First-principles data

HSE06 predicts that the (11-20) surface plane of YHfN2 in R-3m (4.9 Å film) has a theoretical E_gap of 0.00 eV. PBEsol gives Sr2LaF8 in Immm (remark: without LO-TO splitting) a top zone-centre optical mode of 379 cm-1. rVV10 predicts that Gd substituting for Ta in 2H-TaS2 in P63/mmc (25% Gd) has a lattice parameter a of 3.436 angstrom, a cell length c of 12.26 angstrom, an avg. dopant–NN distance (6 neighbors) of 2.704 angstrom and a change in average atomic volume of 5.352 %. HSE06@PBE gives a sheet of Sb4S3Se3 in Pmc21 (2 layers) (remark: doubtful) an E_vac − E_CBM of 4.22 eV.